ZrO2 (tetragonal, P42/nmc) with [Si] = 12.5% of cation sites and the dopants filling consecutive cation planes normal to the FE-phase a axis one by one, fully relaxed Zr28Si4O64 supercell by DFT (r2SCAN) (remark: the same calculation in r2SCAN+rVV10 missed its lab check; the tetragonal cell is distorted, and is tetragonal only on average) => energy difference from the polar Pca2_1 phase, E − E(Pca2_1) -61.3 meV per formula unit
t-HfO2:Er (P42/nmc) with 6.25% Er on the cation sublattice and 1.56% charge-compensating V_O on the O sublattice, 0 GPa, Hf30Er2O63 quasirandom supercell, single configuration by HSE06 on r2SCAN+rVV10 geometries (remark: the same calculation in r2SCAN+rVV10 missed its lab check) => energy difference from the polar Pca2_1 phase, E − E(Pca2_1) 39.7 meV per formula unit
antipolar orthorhombic (Pbca) HfO2 with In on 3.12% of the cation sites and Ta on 3.12% of the cation sites, stress-free, one quasi-random Hf30InTaO64 cell by DFT-LDA (remark: not checked against measurements) => energy difference from the polar Pca2_1 phase, E − E(Pca2_1) -19.0 meV per formula unit
t-ZrO2:Ni (P42/nmc) with 6.25% Ni on the cation sublattice and 3.12% charge-compensating V_O on the O sublattice, 0 GPa, Zr30Ni2O62 quasirandom supercell, single configuration by DFT (PBEsol) (remark: the same calculation in r2SCAN+rVV10 missed its lab check) => energy difference from the polar Pca2_1 phase, E − E(Pca2_1) -18.0 meV per formula unit
monoclinic P21/c ZrO2 with 6.25% Y substitution on the cation sublattice and, on the O sublattice, 1.56% charge-compensating plus 3.12% uncompensated vacancies, 0 GPa, Zr30Y2O61 quasirandom supercell, single configuration by DFT (PBEsol) (remark: not checked against measurements) => energy difference from the polar Pca2_1 phase, E − E(Pca2_1) -32.3 meV per formula unit
antipolar orthorhombic (Pbca) ZrO2 co-doped with 3.12 cat.% Sc and 3.12 cat.% Ta, 0 GPa, Zr30ScTaO64 quasirandom supercell, single configuration by HSE06 on r2SCAN+rVV10 geometries (remark: not checked against measurements) => energy difference from the polar Pca2_1 phase, E − E(Pca2_1) -7.4 meV per formula unit
Sn-doped tetragonal ZrO2 (P42/nmc) with 3.12% of the cation sites substituted, 0 GPa, Zr31SnO64 quasirandom supercell, single configuration by r2SCAN+rVV10 (remark: this method missed its lab check) => energy difference from the polar Pca2_1 phase, E − E(Pca2_1) 26.2 meV per formula unit
Ca-doped antipolar orthorhombic Pbca Hf0.5Zr0.5O2 with 9.38% Ca on the cation sites and 4.69% charge-compensating O vacancies on the O sites, 0 GPa, Zr15Hf14Ca3O61 quasirandom supercell, single configuration by HSE06 on r2SCAN+rVV10 geometries (remark: not checked against measurements; a more distorted form of the stress-free polar phase is lower) => energy difference from the polar Pca2_1 phase, E − E(Pca2_1) -35.8 meV per formula unit
monoclinic (P21/c) ZrO2 with Gd on 6.25% of the cation sites, Ga on 6.25% of the cation sites and compensating vacancies on 3.12% of the O sites, stress-free, one quasi-random Zr28Gd2Ga2O62 cell by HSE06 on r2SCAN+rVV10 geometries (remark: not checked against measurements) => energy difference from the polar Pca2_1 phase, E − E(Pca2_1) -43.4 meV per formula unit
t-Hf0.5Zr0.5O2:Mg (P42/nmc) with 6.25% Mg on the cation sublattice and 3.12% charge-compensating V_O on the O sublattice, 0 GPa, Hf15Zr15Mg2O62 quasirandom supercell, single configuration by r2SCAN+rVV10 (remark: this method missed its lab check) => energy difference from the polar Pca2_1 phase, E − E(Pca2_1) 4.8 meV per formula unit
Y-doped m-Hf0.5Zr0.5O2 (P21/c), 12.5 cat% Y, with 3.12% compensating O vacancies, 0 GPa, Hf14Zr14Y4O62 quasirandom supercell, single configuration by r2SCAN+rVV10 (remark: not checked against measurements) => energy difference from the polar Pca2_1 phase, E − E(Pca2_1) -14.2 meV per formula unit
tetragonal (P42/nmc) HfO2 with Mn on 3.12% of the cation sites and compensating vacancies on 1.56% of the O sites, stress-free, one quasi-random Hf31MnO63 cell by r2SCAN+rVV10 (remark: this method missed its lab check) => energy difference from the polar Pca2_1 phase, E − E(Pca2_1) 62.8 meV per formula unit
antipolar orthorhombic (Pbca) ZrO2 with La on 12.5% of the cation sites and Ta on 12.5% of the cation sites, stress-free, one quasi-random Zr24La4Ta4O64 cell by DFT-LDA (remark: not checked against measurements; the polar phase is strongly distorted) => energy difference from the polar Pca2_1 phase, E − E(Pca2_1) -3.2 meV per formula unit
tetragonal (P42/nmc) ZrO2 with Ga on 3.12% of the cation sites and F on 1.56% of the anion sites, stress-free, one quasi-random Zr31GaO63F cell by DFT (PBEsol) (remark: the same calculation in r2SCAN+rVV10 missed its lab check) => energy difference from the polar Pca2_1 phase, E − E(Pca2_1) 16.6 meV per formula unit
oxygen-deficient monoclinic ZrO2 (P21/c) with La at a cation fraction of 6.25%, compensating vacancies at 1.56% of the oxygen positions and plane-by-plane dopant filling of contiguous cation planes normal to the polar cell's b axis, fully relaxed Zr30La2O63 supercell by r2SCAN+rVV10 (remark: not checked against measurements) => energy difference from the polar Pca2_1 phase, E − E(Pca2_1) -13.9 meV per formula unit
Ga-doped antipolar orthorhombic Pbca ZrO2 with 12.5% Ga on the cation sites and 3.12% charge-compensating O vacancies on the O sites, 0 GPa, Zr28Ga4O62 quasirandom supercell, single configuration by DFT (r2SCAN) (remark: not checked against measurements; the polar phase is strongly distorted) => energy difference from the polar Pca2_1 phase, E − E(Pca2_1) 33.6 meV per formula unit
HfO2 in the orthorhombic Pbcn structure with 6.25% Te substitution on the cation sublattice, 0 GPa, Hf30Te2O64 quasirandom supercell, single configuration by DFT (PBEsol) (remark: not checked against measurements) => energy difference from the polar Pca2_1 phase, E − E(Pca2_1) 66.8 meV per formula unit
antipolar orthorhombic (Pbca) HfO2 co-doped with 6.25 cat.% Y and 6.25 cat.% Ta, 0 GPa, Hf28Y2Ta2O64 quasirandom supercell, single configuration by DFT (r2SCAN) (remark: not checked against measurements) => energy difference from the polar Pca2_1 phase, E − E(Pca2_1) -15.3 meV per formula unit
Lu-doped m-Hf0.5Zr0.5O2 (P21/c), 18.8 cat% Lu, with 4.69% compensating O vacancies, 0 GPa, Hf13Zr13Lu6O61 quasirandom supercell, single configuration by DFT (PBEsol) (remark: not checked against measurements; the polar phase is strongly distorted; the monoclinic phase is strongly distorted) => energy difference from the polar Pca2_1 phase, E − E(Pca2_1) -29.9 meV per formula unit
tetragonal (P42/nmc) HfO2 with Fe on 6.25% of the cation sites and compensating vacancies on 1.56% of the O sites, stress-free, one quasi-random Hf30Fe2O63 cell by DFT (PBEsol) (remark: the same calculation in r2SCAN+rVV10 missed its lab check; the tetragonal cell is distorted, and is tetragonal only on average) => energy difference from the polar Pca2_1 phase, E − E(Pca2_1) 25.3 meV per formula unit
monoclinic (P21/c) ZrO2 with Dy on 6.25% of the cation sites and compensating vacancies on 1.56% of the O sites, stress-free, one quasi-random Zr30Dy2O63 cell by DFT (PBEsol) (remark: not checked against measurements) => energy difference from the polar Pca2_1 phase, E − E(Pca2_1) -43.4 meV per formula unit
antipolar orthorhombic (Pbca) ZrO2 with Ti on 18.8% of the cation sites, stress-free, one quasi-random Zr26Ti6O64 cell by DFT-LDA (remark: not checked against measurements) => energy difference from the polar Pca2_1 phase, E − E(Pca2_1) -7.2 meV per formula unit
Pbcn HfO2 with Sn on 6.25% of cation sites and uncompensated O vacancies on 3.12% of O sites, 0 GPa, Hf30Sn2O62 quasirandom supercell, single configuration by DFT (r2SCAN) (remark: not checked against measurements) => energy difference from the polar Pca2_1 phase, E − E(Pca2_1) 27.6 meV per formula unit
Mg-doped antipolar orthorhombic Pbca Hf0.5Zr0.5O2 with 9.38% Mg on the cation sites and 4.69% charge-compensating O vacancies on the O sites, 0 GPa, Zr15Hf14Mg3O61 quasirandom supercell, single configuration by HSE06 on r2SCAN+rVV10 geometries (remark: not checked against measurements) => energy difference from the polar Pca2_1 phase, E − E(Pca2_1) -8.7 meV per formula unit